Simulation summary

With GGA-PBE, we obtain for Li6SiMoO8 in Pm, #6 an average volume per atom of 10.9 Å3/atom.
Calculations on Al2TeSe in R3m, #160 with optB88-vdW yield an average volume per atom of 28.6 Å3/atom.
With GGA-PBE, we obtain for CoNi3Si8 in Pm-3m, #221 an average volume per atom of 13.2 Å3/atom.
With GGA-PBE, we obtain for MgZn in P6_3/mmc, #194 (+2.4% uniaxial deformation along [0001]) an average volume per atom of 18.4 Å3/atom.